Simulation summary

At the DFT-PBEsol level, YAlPAs in P3m1, No. 156 shows an electron band mass of 0.15 m_0.

At the DFT (r2SCAN) level, Sc2InGaO6 in P-3m1, No. 164 (at 1.5 GPa) shows a lowest zone-center optical phonon frequency (negative if imaginary) of 66.94 cm^-1.

According to rev-vdW-DF2, BaCu2GeSe4 in I222, No. 23 ((001) biaxial strain, ε = -0.75%) has a V/N of 26.3 Å^3/atom.

At the PET-MAD-S 1.6+D3(BJ) (machine-learned potential) level, In6AsP3Sb2 in P1, No. 1 shows a lowest zone-center optical phonon frequency (negative if imaginary) of 41.62 cm^-1.